First-principles data

- gaseous AuMe(PMe3), name: methyl(trimethylphosphine)gold: CCSD(T)//ωB97X-D3(BJ) (remark: not checked against measurements) IP_vert 8.29 eV, adiabatic ionization energy 7.81 eV